DFT results

GaMoO₃ (P6₃/mmc); r2SCAN+U; computed smallest direct gap: 2.31 eV; computed band gap including spin-orbit coupling: 2.12 eV
Lu₂ZrO₅ (Cmcm); r2SCAN, quasi-harmonic to first order; average linear CTE at room temperature (r2SCAN): 4.0 10⁻⁶/K; r²SCAN mean coefficient of linear thermal expansion (CLTE) between 300 and 1000 K: 5.1 10⁻⁶/K; r2SCAN Grüneisen parameter γ at room temperature: 0.86; α_V B_T (300 K, r²SCAN): 1.87 MPa/K; α_a (300 K, r2SCAN): 4.0 10⁻⁶/K; r2SCAN lattice thermal expansion coefficient (1/b)(db/dT) at room temperature: 3.0 10⁻⁶/K
CsGa3Se5 (P21/c), no spin; r2SCAN+rVV10; D_calc: 4.55 g/cm3; atomization energy per atom: 3.52 eV atom⁻¹
Sc₅As₂Te₄ (P2/m); r2SCAN; D_calc: 5.23 g/cm3; energy above the convex hull of competing phases: 9 meV per atom; atomization energy per atom: 4.68 eV atom⁻¹; total DOS at the Fermi energy: 0.27 per eV per atom
Ti4VB2S2 (Cmce); PBEsol; formation energy: -1.13 eV atom⁻¹
Hg8Te (P4/m); r2SCAN+rVV10; net magnetic moment μ: 0.00 Bohr magnetons per atom
LiTiZn2 (Fm-3m), (211) surface; PBEsol; electron work function: 3.75 eV
CdZn₂S₃ (Cc); HSE06; computed E_gap: 2.82 eV